When RuCu3Al8 (C222) is calculated with GGA-PBEsol, the density of states within about 0.4 eV of the Fermi level is 0.404 states/eV per atom.
We ran optB86b-vdW on UTcC2 (Pnma) (+3% shear deformation between [001] and [100]) and found that its density of states within about 0.4 eV of the Fermi level is 1.243 states/eV per atom.
We ran WC on Sc3Co2Ga (P4/mmm) (FM) and found that its density of states within about 0.4 eV of the Fermi level is 0.558 states/eV per atom, its spin polarisation near the Fermi level is 12.19 % and its largest spin moment on one atom is 0.516 μB.
We ran optB88-vdW on W2Mo2NbCrC6 (Cm) (under biaxial strain of -2.4% in the (001) plane) and found that its density of states within about 0.4 eV of the Fermi level is 0.353 states/eV per atom.
When LaY3Ag4O4 (I4mm) (-2% biaxial strain in the (100) plane) is calculated with AM05, the density of states within about 0.4 eV of the Fermi level is 0.225 states/eV per atom.
We ran GGA-PBEsol on Ni3Sn2In (Cmcm) and found that its density of states within about 0.4 eV of the Fermi level is 0.508 states/eV per atom.
When TlPrCdSe3 (Cmcm) (on the lattice of CsPrCdSe3) is calculated with GGA-PBEsol, the density of states within about 0.4 eV of the Fermi level is 0.933 states/eV per atom, the spin polarisation near the Fermi level is 99.99 % and the largest spin moment on one atom is 2.041 μB.
When Nb8Ru3Cu5 (P4mm) is calculated with OFR2, the density of states within about 0.4 eV of the Fermi level is 0.751 states/eV per atom.
We ran GFN1-xTB (tight binding) on ReMo2PtSe8 (P2/m) (remark: doubtful: it relaxed to a cell whose proportions differ from the given one's by over 8%) and found that its density of states within about 0.4 eV of the Fermi level is 0.962 states/eV per atom.
We ran WC on Sn3CuAg2 (R-3c) and found that its density of states within about 0.4 eV of the Fermi level is 0.377 states/eV per atom.
When Ti6TeS (Amm2) (Amm2 order with 0% unlike pairs) is calculated with GGA-PBEsol, the density of states within about 0.4 eV of the Fermi level is 0.914 states/eV per atom.
We ran SCAN+rVV10 on Cr6SnSi (R-3) and found that its density of states within about 0.4 eV of the Fermi level is 0.811 states/eV per atom.
We ran GGA-PBEsol on CsNpCuS3 (Cmcm) (+3% uniaxial strain along [010], other dimensions held) and found that its density of states within about 0.4 eV of the Fermi level is 1.002 states/eV per atom, its spin polarisation near the Fermi level is 99.99 %, its largest spin moment on one atom is 2.932 μB, its energy relative to the unstrained cell is 3.160 meV/atom and its uniaxial stress, positive in tension is 1.312 GPa.
We ran SCAN on WCr2PtC (P4/mmm) and found that its density of states within about 0.4 eV of the Fermi level is 0.563 states/eV per atom and its largest spin moment on one atom is 2.068 μB.
When Ti2Co5NiAl4 (I4/mmm) is calculated with OFR2, the density of states within about 0.4 eV of the Fermi level is 0.679 states/eV per atom.
We ran GGA-PBEsol on TaNb2Ni2Al7 (Cm) (pressure: 8 GPa) and found that its density of states within about 0.4 eV of the Fermi level is 0.579 states/eV per atom.